First-principles data

HfO4V in No. 14 by r2SCAN → volume 11 Å³/atom
AlCoCu2 in No. 160 by EAM (force field) → volume 13 Å³/atom
NiAu2Zn in P4mm by r²SCAN+rVV10 → volume 14 Å³/atom
Sc2SiZn3 in No. 69 by PBEsol → volume 16 Å³/atom
GdNbO4 in No. 13 by PBEsol → volume 12 Å³/atom
CoMg4NiSc4 in No. 65 by PBEsol → volume 20 Å³/atom
AgPd4Sn in F-43m by r2SCAN → volume 17 Å³/atom
AgCoNbNi3 in No. 160 by LDA → volume 12 Å³/atom